[DFT-r2SCAN] InGaZnO4 (amorphous, low density, 4.75 g/cm³), O atom (bonded to 3 In and 1 Zn; 3.98 Å from the defect) at an O vacancy holding two H (charge 0; as two H on metals; the missing O was bonded to 2 In and 1 Ga; nearest metals Ga at 1.7 Å, In at 2.0 Å, In at 2.4 Å, Ga at 3.3 Å and Zn at 3.8 Å) (remark: not checked against measurements; a learned potential made the glass; with the core hole its sign may differ): initial-state O 1s core-level binding energy shift relative to the O average in the defect-free film = 0.03 eV, O 1s binding energy shift without final-state effects, relative to the same atom in the absence of the defect = 0.04 eV